Simulation summary

Ta5VW2 (I4/mmm, #139)
functional: r²SCAN
net magnetization: 0.00 μ_B/atom

Cs2CaVBr6 (R-3m, #166)
functional: r2SCAN+U+rVV10
net magnetization: 0.00 μ_B/atom

La2ZnRhO6 (R-3, #148)
functional: r²SCAN
net magnetization: 0.10 μ_B/atom

Eu3Ni4Ga4 (I-43m, #217)
functional: r²SCAN
net magnetization: 0.00 μ_B/atom

Co4RhPt (Cmcm, #63)
functional: r²SCAN
net magnetization: 1.57 μ_B/atom

BaMg2MnSe4 (Cmcm, #63)
functional: r2SCAN+rVV10
net magnetization: 0.00 μ_B/atom

CrCo3 (I4/mmm, #139)
functional: r²SCAN
net magnetization: 0.32 μ_B/atom

VCrIr2 (P4/mmm, #123)
functional: r²SCAN
net magnetization: 0.00 μ_B/atom

FePtCu2 (Pmm2, #25)
functional: r²SCAN
net magnetization: 0.00 μ_B/atom

TiFeSb (Pnma, #62)
functional: r²SCAN
net magnetization: 0.00 μ_B/atom

olivine MgFeSiO4
functional: r2SCAN+U
net magnetization: 0.00 μ_B/atom

Cu11Mg4O15 (Pmm2, #25)
functional: r2SCAN+U
net magnetization: 0.00 μ_B/atom